Relaxed structures from a DFT study of the aqueous cleavage of the Sc-O bond of ScF2(H2O)-OSc(OH)2(H2O) (a cluster model of Sc2O3) by H3PO4; 3 further explicit waters

They can include metastable forms and fragments. Learned potentials proposed many of the starting structures.

The reactants' complex (2 F, 15 H, 12 O, 1 P and 2 Sc atoms, singlet), relaxed in B3LYP-D4 in a continuum of water:
32
pbc="F F F"
O 1.976 -3.031 -1.823
Sc 1.05 -1.559 -1.032
O 2.027 0.212 -1.756
O -0.488 -0.947 -2.418
O -0.546 -2.237 0.11
Sc -1.267 -1.472 1.884
O -2.765 -0.502 0.623
F -2.546 -2.5 2.843
F 0.413 -1.949 2.784
O 0.478 2.241 -1.727
P -0.723 2.157 -0.798
O -1.636 0.973 -1.157
O -0.352 2.197 0.681
O -1.602 3.511 -0.99
O -0.949 0.541 2.527
O 2.161 1.496 1.354
O 2.011 -1.083 0.827
H 1.912 -3.981 -1.65
H 2.875 0.46 -1.354
H -0.994 -0.163 -2.003
H -0.21 -0.666 -3.304
H -2.365 0.124 -0.073
H -3.476 -0.011 1.064
H -1.928 3.628 -1.897
H 1.268 1.825 1.065
H -1.242 -2.623 -0.446
H -0.263 0.687 3.198
H -0.767 1.218 1.778
H 1.436 1.056 -1.753
H 2.8 1.963 0.796
H 2.119 -0.099 1.018
H 1.592 -1.468 1.633

The products' complex (2 F, 15 H, 12 O, 1 P and 2 Sc atoms, singlet), relaxed in B3LYP-D4 in a continuum of water:
32
pbc="F F F"
O -2.44 -1.261 2.061
Sc -0.819 -1.147 1.027
O -0.769 1.008 0.865
O -0.653 -3.328 1.262
O 0.991 -1.584 -0.194
Sc 2.855 1.356 0.26
O -1.709 -1.145 -0.945
F 4.333 2.563 0.321
F 3.416 -0.497 0.359
O -0.67 1.954 -1.628
P 0.53 1.244 -2.232
O 1.813 1.582 -1.431
O 0.361 -0.254 -2.41
O 0.777 1.799 -3.727
O 1.655 1.552 1.844
O -3.204 0.996 -1.555
O 0.668 -0.789 2.591
H -2.987 -1.985 2.392
H -0.815 1.402 -0.053
H -1.112 -3.818 1.961
H 0.161 -3.815 1.058
H -2.432 -0.477 -1.093
H -1.026 -0.883 -1.624
H 0.868 2.765 -3.776
H -2.321 1.421 -1.713
H 0.924 -1.141 -1.084
H 1.143 0.088 2.46
H 1.775 2.24 2.515
H 0.061 1.387 1.267
H 1.889 -1.368 0.136
H 0.364 -0.811 3.512
H -3.626 0.945 -2.425

An intermediate (2 F, 15 H, 12 O, 1 P and 2 Sc atoms, singlet), relaxed in B3LYP-D4 in a continuum of water:
32
pbc="F F F"
O 0.036 4.291 -0.236
Sc -0.321 2.454 0.25
O 1.31 1.604 -0.925
O 1.092 2.304 1.925
O -1.002 0.623 1.045
Sc 0.009 -1.209 1.199
O -1.598 1.964 -1.446
F 1.515 -0.253 2.086
F -1.013 -1.918 2.686
O -1.16 -0.418 -2.423
P -0.469 -1.44 -1.56
O 0.824 -0.927 -0.861
O -1.289 -1.975 -0.367
O -0.085 -2.649 -2.529
O 1.227 -3.079 1.167
O 1.183 -4.57 -1.114
O -1.991 3.235 1.476
H -0.241 5.204 -0.093
H 1.393 1.924 -1.836
H 1.91 2.823 1.878
H 1.359 1.356 2.077
H -1.621 2.587 -2.188
H -1.449 1.043 -1.842
H 0.38 -3.393 -2.061
H 2.063 -4.811 -1.447
H -1.953 0.484 0.925
H 1.184 -3.673 1.932
H 1.221 -3.657 0.362
H 1.192 0.6 -0.982
H 0.698 -5.408 -1.043
H -2.361 2.717 2.209
H -2.043 4.168 1.735

An intermediate (2 F, 15 H, 12 O, 1 P and 2 Sc atoms, singlet), relaxed in B3LYP-D4 in a continuum of water:
32
pbc="F F F"
O -3.232 -0.549 1.653
Sc -1.477 -0.458 0.854
O -1.557 1.709 0.572
O -1.338 -2.676 0.904
O 0.584 -0.768 -0.29
Sc 2.2 0.953 -0.558
O -2.095 -0.565 -1.272
F 3.445 2.42 -0.545
F 3.471 -0.501 -0.7
O 0.433 2.24 -0.987
P 0.335 1.802 -2.472
O 1.575 0.891 -2.609
O -0.979 1.201 -2.875
O 0.518 3.09 -3.415
O 1.864 1.042 1.56
O 1.398 -2.925 1.043
O -0.182 -0.192 2.383
H -3.796 -1.285 1.924
H -2.373 2.05 0.174
H -1.901 -3.14 1.543
H -0.42 -3.006 1.039
H -1.689 0.106 -1.904
H -3.049 -0.566 -1.444
H 1.355 3.566 -3.276
H 1.828 -2.763 1.899
H 0.402 -1.113 -1.182
H 1.032 0.571 1.967
H 1.993 1.878 2.031
H -0.805 2.007 -0.034
H 1.024 -1.533 0.181
H -0.514 0.099 3.243
H 1.95 -3.586 0.594

An intermediate (2 F, 15 H, 12 O, 1 P and 2 Sc atoms, singlet), relaxed in B3LYP-D4 in a continuum of water:
32
pbc="F F F"
O -3.559 -1.858 2.277
Sc -2.201 -0.865 1.374
O -0.442 -1.389 2.543
O -3.292 0.178 -0.197
O -1.218 -1.729 -0.186
Sc -0.076 -0.731 -1.678
O 1.635 -1.792 -0.67
F -1.714 0.241 -2.252
F -0.163 -2.186 -2.97
O 0.442 1.941 1.885
P 1.208 1.091 0.892
O 1.682 -0.243 1.478
O 0.451 0.873 -0.421
O 2.521 1.924 0.413
O 1.297 0.217 -3.101
O 3.166 1.908 -2.279
O -1.948 1.067 2.288
H -3.863 -2.773 2.197
H -0.46 -1.217 3.498
H -2.771 0.287 -1.042
H -3.72 1.029 -0.013
H -0.893 -2.627 -0.016
H 2.48 -1.794 -1.144
H 3.134 2.158 1.13
H 3.032 2.802 -2.63
H 1.797 -1.308 0.193
H 1.649 -0.287 -3.85
H 2.006 0.867 -2.82
H 0.421 -0.996 2.195
H 2.997 1.983 -1.313
H -2.583 1.763 2.055
H -1.013 1.464 2.162

An intermediate (2 F, 15 H, 12 O, 1 P and 2 Sc atoms, singlet), relaxed in B3LYP-D4 in a continuum of water:
32
pbc="F F F"
O 1.978 -3.084 -0.842
Sc 1.626 -1.211 -0.569
O 1.532 1.054 -0.581
O -3.024 -0.726 0.993
O -0.143 -1.288 0.491
Sc -1.085 0.096 1.761
O -2.195 1.59 3.015
F -1.306 -1.081 3.298
F 0.7 0.854 2.252
O -0.641 1.349 -2.11
P -1.877 1.4 -1.213
O -2.888 0.298 -1.436
O -1.461 1.501 0.269
O -2.673 2.771 -1.564
O 3.631 -0.73 -1.41
O 0.617 -0.902 -2.476
O 2.529 -0.851 1.419
H 2.578 -3.633 -1.362
H 1.346 1.378 0.319
H -3.104 -0.454 0.029
H -3.174 -1.683 1.033
H -2.236 2.517 2.73
H -2.097 1.605 3.98
H -2.111 3.563 -1.525
H 0.096 -1.636 -2.837
H -0.688 -2.069 0.313
H 3.832 0.168 -1.719
H 4.067 -1.34 -2.027
H 0.749 1.34 -1.13
H 0.024 -0.087 -2.461
H 3.436 -0.511 1.454
H 1.961 -0.2 1.906

An intermediate (2 F, 15 H, 12 O, 1 P and 2 Sc atoms, singlet), relaxed in B3LYP-D4 in a continuum of water:
32
pbc="F F F"
O -3.191 -0.326 1.617
Sc -1.519 -0.349 0.717
O -1.033 1.756 0.62
O -1.314 -2.534 0.775
O 0.401 -0.671 -0.599
Sc 2.312 0.64 -0.12
O -2.407 -0.188 -1.256
F 4.078 1.392 -0.232
F 2.901 -1.167 0.427
O -0.689 2.795 -1.809
P 0.246 1.838 -2.506
O 1.585 1.65 -1.754
O -0.365 0.455 -2.775
O 0.593 2.532 -3.92
O 1.496 1.513 1.484
O 1.186 -2.683 1.803
O -0.123 -0.345 2.396
H -4.07 -0.717 1.685
H -1.007 2.181 -0.29
H -1.973 -3.024 1.292
H -0.422 -2.814 1.108
H -1.771 0.118 -1.971
H -3.235 0.304 -1.363
H 1.182 2.002 -4.482
H 1.903 -2.227 1.299
H 0.149 -0.396 -1.547
H 0.38 -1.194 2.434
H 1.967 2.156 2.033
H -0.12 1.908 0.987
H 0.675 -1.602 -0.643
H 0.572 0.363 2.247
H 1.612 -3.365 2.345

An intermediate (2 F, 15 H, 12 O, 1 P and 2 Sc atoms, singlet), relaxed in B3LYP-D4 in a continuum of water:
32
pbc="F F F"
O -3.077 -0.114 2.388
Sc -1.488 -0.362 1.297
O -1.111 1.731 0.909
O -1.752 -2.558 1.082
O 0.331 -0.75 -0.181
Sc 2.186 0.674 -0.019
O 3.035 -1.074 -1.156
F 3.977 1.349 -0.146
F 1.464 2.04 1.205
O -1.028 2.522 -1.643
P -0.099 1.544 -2.319
O 1.306 1.503 -1.67
O -0.649 0.115 -2.399
O 0.098 2.108 -3.818
O 2.37 -0.532 1.8
O -2.593 -0.368 -0.653
O -0.035 -0.64 2.655
H -3.509 0.717 2.631
H -0.176 1.961 1.145
H -2.546 -2.896 0.636
H -1.621 -3.119 1.864
H 2.451 -1.662 -1.662
H 3.817 -0.928 -1.711
H 0.674 1.555 -4.372
H -2.003 -0.144 -1.428
H -0.014 -0.605 -1.125
H 1.439 -0.625 2.231
H 2.724 -1.43 1.705
H -1.199 2.051 -0.038
H 0.585 -1.685 -0.108
H -0.197 -0.599 3.607
H -3.361 0.222 -0.707

The products' complex (2 F, 15 H, 12 O, 1 P and 2 Sc atoms, singlet), relaxed in B3LYP-D4 in a continuum of water:
32
pbc="F F F"
O -3.172 -0.654 1.869
Sc -1.629 -0.939 0.756
O -0.704 0.995 1.001
O -2.265 -3.032 0.552
O -0.171 -1.705 -0.747
Sc 2.672 0.356 0.152
O -2.516 -0.139 -1.053
F 4.577 0.506 0.261
F 2.408 -1.59 -0.1
O 0.025 2.343 -1.193
P 0.537 1.329 -2.212
O 1.854 0.705 -1.703
O -0.473 0.268 -2.612
O 0.882 2.09 -3.594
O 1.702 0.261 1.942
O 2.283 2.581 0.28
O -0.138 -1.522 2.233
H -4.021 -1.088 2.019
H -0.525 1.538 0.179
H -1.959 -3.597 -0.175
H -3.152 -3.338 0.801
H -1.829 0.129 -1.742
H -3.157 0.584 -0.978
H 1.53 2.806 -3.492
H 2.171 2.958 1.166
H -0.169 -1.129 -1.551
H 0.176 -2.439 2.231
H 2.003 0.776 2.705
H 0.185 0.911 1.446
H 0.776 -1.765 -0.469
H 0.68 -0.918 2.222
H 1.419 2.717 -0.194

The reactants' complex (2 F, 15 H, 12 O, 1 P and 2 Sc atoms, singlet), relaxed in B3LYP-D4 in a continuum of water:
32
pbc="F F F"
O 2.165 -3.044 -1.821
Sc 1.32 -1.584 -0.908
O -1.945 0.436 3.377
O 0.066 -0.899 -2.514
O -0.417 -1.929 0.112
Sc -1.114 -0.907 1.807
O -2.413 0.152 0.383
F -2.495 -2.15 2.324
F 0.395 -1.635 2.866
O 1.05 2.201 -2.041
P -0.345 2.39 -1.452
O -1.229 1.154 -1.713
O -0.362 2.807 0.007
O -1.034 3.649 -2.219
O 0.23 0.812 1.532
O 2.386 0.239 -1.155
O 2.28 -1.75 1.053
H 1.82 -3.929 -2.006
H -2.463 0.095 4.123
H -0.477 -0.066 -2.263
H 0.47 -0.729 -3.379
H -1.978 0.564 -0.434
H -3.032 0.811 0.732
H -1.08 3.529 -3.182
H 2.978 0.551 -0.454
H -1.13 -2.297 -0.433
H 1.173 0.633 1.392
H -0.005 1.608 0.945
H -1.422 1.178 3.718
H 1.859 1.06 -1.511
H 3.073 -1.237 1.275
H 1.674 -1.716 1.842
